Simulation summary

r²SCAN gives an O atom (bonded to 2 In, 1 Ga and 1 Zn at 1.87 to 2.34 Å) in amorphous InGaZnO4 (cooled at 3 K/ps) (defect-free, quenched sample 8) (remark: such values missed their lab check; a learned potential made the glass) a ¹⁷O NMR quadrupolar coupling parameter C_Q of 2.30 MHz and a quadrupole asymmetry parameter η of 0.82.